{"compound": "La2Rh3Au", "space_group": "R-3m", "method": "r²SCAN", "average QTAIM charge of La [e]": 1.39, "average QTAIM charge of Rh [e]": -0.65, "average QTAIM charge of Au [e]": -0.82}
{"compound": "Th7Os3", "space_group": "P63mc", "method": "r²SCAN", "ε_2^inter(0.5 eV)": 145, "ε_2^inter(0.75 eV)": 91, "ε_2^inter(1 eV)": 71, "ε_2^inter(1.25 eV)": 52, "ε_2^inter(1.5 eV)": 40, "ε_2^inter(2 eV)": 26}
{"compound": "TlMn2OsO8", "space_group": "Cmmm", "method": "r2SCAN+U", "net magnetic moment μ [μ_B/atom]": 0.0}
{"compound": "BaCuNpSe4", "space_group": "P21/m", "method": "r2SCAN+rVV10", "average QTAIM charge of Ba [e]": 1.44, "average QTAIM charge of Cu [e]": 0.35, "average QTAIM charge of Np [e]": 1.86, "average QTAIM charge of Se [e]": -0.91}
{"compound": "C18H10N2S2", "space_group": "Pmn21", "method": "r2SCAN+rVV10", "average QTAIM charge of C [e]": 0.08, "average QTAIM charge of H [e]": 0.07, "average QTAIM charge of N [e]": -1.28, "average QTAIM charge of S [e]": 0.18}
{"compound": "Sc3CrC3", "space_group": "Cmcm", "method": "r²SCAN", "E_f [eV per atom]": -0.5}
{"compound": "Mg2Pd5Sb", "space_group": "Pbam", "method": "r²SCAN", "lightness (L*)": 82, "CIELAB a*": -2, "CIELAB yellow-blue coordinate b*": 4, "metric chroma C*_ab": 5}
{"compound": "MnIr4", "space_group": "I4/m", "method": "r²SCAN", "E_f [eV per atom]": -0.2}
{"compound": "Ti2VB2", "space_group": "Immm", "method": "r²SCAN", "mean imaginary dielectric constant ε₂ due to interband transitions at wavelengths of 800 to 2500 nm": 37}
{"compound": "Rb3CdSn4", "space_group": "Pmmn", "method": "r²SCAN", "computed electronic band gap [eV]": 0.0}
{"compound": "Ca3RhZn", "space_group": "Pmmn", "method": "r²SCAN", "volume-normalised absorption cross-section of a small spherical particle in water over 400–700 nm [μm²/μm³]": 28, "volume-normalised absorption cross-section of a small spherical particle in water over 700–1350 nm [μm²/μm³]": 7.2}
{"compound": "Ba3La3MgTe8", "space_group": "R-3m", "method": "r2SCAN+rVV10", "E_f [eV per atom]": -1.8}